Calculations on the germanium-beryllium pair (GeAl–BeAl) in wurtzite AlN (P6_3mc) (charge -1, spin 1/2, about Cs symmetry, nucleus: Al with 4 N at 1.89 to 1.90 Å, 5.19 Å from the atom with the most spin, mean of 2 alike) with PBEsol on HSE06 geometries (remark: this charge is never the stable one) yield a ²⁷Al nuclear quadrupole coupling constant (NQCC) of 1.76 MHz and a net spin within the atom's Voronoi cell of 0.005 electrons.